DFT results

MgHgZn<sub>2</sub>Te<sub>4</sub> (Amm2, No. 38), (010)-plane biaxial strain: +1% | r2SCAN meta-GGA | average volume per atom: 31.9 Å^3/atom
Hf<sub>3</sub>W (Immm, No. 71) | r2SCAN meta-GGA | heat of formation: 0.10 eV/atom
HfSSe (P6<sub>3</sub>mc, No. 186), [1-100] axis strained uniaxially by +1.5% | QSGW | calculated E<sub>gap</sub>: 1.83 eV
Ti2Pd3NiGe3 (Amm2) | r2SCAN meta-GGA | average volume per atom: 15.1 Å^3/atom
LiNbRhGa (F-43m, No. 216) | HSE06 hybrid DFT | Voigt-Reuss-Hill Poisson ratio ν<sub>VRH</sub>: 0.279 | isotropic aggregate V<sub>P</sub>: 5.987 km s⁻¹ | v<sub>t</sub> (polycrystal): 3.314 km s⁻¹ | elastic Debye temperature θ<sub>D</sub>: 455.7 K
C10H8I2N2Pt (C2/c), at 2 GPa | r2SCAN+D3(BJ) | length of lattice vector a: 16.56 angstrom | b: 9.585 angstrom | unit-cell parameter c: 7.023 angstrom | crystal density: 3.808 g/cm^3 | ⟨d<sub>NN</sub>⟩: 1.300 angstrom | shortest N–X distance (X in the first shell): 1.340 angstrom
CuAlSnSe4 (I-4) | r2SCAN0 | calculated E<sub>gap</sub>: 2.63 eV [observed: CuAlSnSe4 (tetragonal): band gap = 1.9 eV]
Pb<sub>2</sub>HfTiO<sub>6</sub> (Fm-3m, No. 225) | r2SCAN+rVV10 | electron effective mass: 0.84 m₀